Computed values

We ran DFT (r2SCAN) on diffusion of the pair of substitutional Mg and a vacancy on Al sites along the (112)[1-10] symmetric tilt grain boundary in θ-CuAl2 (remark: not checked against measurements; the defect's lowest form includes an antisite, and might come apart) and found that its defect formation energy at the boundary minus that of the same defect in bulk CuAl<sub>2</sub> is -0.81 eV.